Calculated properties

Within PW91, KBa$_6$Sc (P$\bar{6}$m2) is found to have an electronic density of states near the Fermi level (within about 0.2 eV) of 2.001 states/eV per atom. Sr$_2$ZrNbO$_6$ (P4/mmm) was studied in r²SCAN, where its electronic density of states near the Fermi level (within about 0.2 eV) equals 0.222 states/eV per atom. Experimentally, PtMn (tetragonal, P4/mmm) at ambient pressure has an ordered moment of 4.3 μB (for Mn, 290 K). Within GGA-PBE, B2 PtMn (at 10 GPa) is found to have an electronic density of states near the Fermi level (within about 0.2 eV) of 0.710 states/eV per atom, a spin polarisation of the electronic states near the Fermi level of -48.88 % and a largest local magnetic moment (spin contribution) of 3.738 μ_B. Within revPBE, InGa (Pm$\bar{3}$m) is found to have an electronic density of states near the Fermi level (within about 0.2 eV) of 0.432 states/eV per atom and an average band velocity magnitude at E$_F$ of 13.60 10⁵ m/s. Within r²SCAN, TaWGe2 (R-3m) is found to have an electronic density of states near the Fermi level (within about 0.2 eV) of 0.797 states/eV per atom and an average band velocity magnitude at E$_F$ of 4.000 10⁵ m/s. TaSnS$_8$ (P422) was studied in MS2, where its electronic density of states near the Fermi level (within about 0.2 eV) equals 0.182 states/eV per atom. Within PW91, Hf$_2$TiMoSi$_4$ (Pmmm) is found to have an electronic density of states near the Fermi level (within about 0.2 eV) of 0.599 states/eV per atom. Within DFT-LDA, HfSeTe (P3m1) is found to have an electronic density of states near the Fermi level (within about 0.2 eV) of 0.250 states/eV per atom and an average band velocity magnitude at E$_F$ of 4.700 10⁵ m/s. Within BLYP, Ta$_3$Mo$_5$ (Pmmm) (+3% biaxial strain in the (010) plane) is found to have an electronic density of states near the Fermi level (within about 0.2 eV) of 0.604 states/eV per atom. When Mn0.50Zn0.50 (alloy, β1, CsCl type, Pm-3m) is measured, the ordered moment is 3.4 μB (for Mn, canted, total Mn moment, neutron diffraction). MnZn (Pm$\bar{3}$m) was studied in GGA-PBE, where its electronic density of states near the Fermi level (within about 0.2 eV) equals 0.493 states/eV per atom, its average band velocity magnitude at E$_F$ equals 2.889 10⁵ m/s, its spin polarisation of the electronic states near the Fermi level equals -52.60 % and its largest local magnetic moment (spin contribution) equals 2.727 μ_B. Within DFT-LDA, Li$_2$FeCoO$_4$ (P2/m) is found to have an electronic density of states near the Fermi level (within about 0.2 eV) of 0.544 states/eV per atom, a spin polarisation of the electronic states near the Fermi level of -99.70 % and a largest local magnetic moment (spin contribution) of 0.945 μ_B. TiNbAl6 (C2/m) (-1% biaxial strain in the (100) plane) was studied in GGA-PBE, where its electronic density of states near the Fermi level (within about 0.2 eV) equals 0.304 states/eV per atom.